* YAlIn2 [P4/mmm]: GGA-PBEsol (remark: doubtful: it includes the strain energy of another functional's geometry) enthalpy of mixing ΔH_mix from the Pm-3m end members YAl3 and YIn3 38.28 meV/atom
* Y2Al5In [I4/mmm]: optB88-vdW (remark: doubtful: it includes the strain energy of another functional's geometry) enthalpy of mixing ΔH_mix from the Pm-3m end members YAl3 and YIn3 32.85 meV/atom